DFT results

[rev-vdW-DF2] Sn4C3Ge (No. 156): mass density = 6.369 g/cm3, mean nearest-neighbor separation = 2.259 Å, lattice constant a = 3.715 Å, cell length c = 12.73 Å, average first-shell bond length around the Sn site = 2.241 Å
[DFT (PBE)] strontium silver silicide SrAgSi3 (No. 107): mass density = 4.646 g/cm3, mean nearest-neighbor separation = 2.696 Å, lattice constant a = 4.397 Å, cell length c = 10.34 Å, Ag-site bond length averaged over the 5 nearest neighbours = 2.582 Å